Simulation summary

- O-precovered Rh(111) (7.9 O per nm²) with adsorbed RhCl(CO), lateral cell area: 1.01 nm²: rev-vdW-DF2 (remark: this method missed its lab check on clean surfaces; the layer rearranges into a higher form than its reference, and a lower one may exist; the search may have missed a lower arrangement of the layer) formation energy (against Rh(s), CH4(g), H2O(g), HCl(g) and H2(g)) 2.08 eV, change in adsorption energy from the clean surface (positive if weaker) 1.67 eV
- interstitial O in amorphous InGaZnO4 (cooled at 3 K/ps), at a site where it rests at charge 0 as a peroxide ion, with O bonded to In at 2.19 Å, In at 2.22 Å, Zn at 2.26 Å, and O bonded to Ga at 2.10 Å, Zn at 2.11 Å, Fermi level at the conduction band minimum, against ½O2: HSE06 (relaxed in HSE06) (remark: a learned potential made the glass; not checked against measurements, and a related check on crystals missed; one site in one model) formation energy (charge 0) 0.99 eV, formation energy (charge -1) 0.19 eV, formation energy (charge -2) -1.18 eV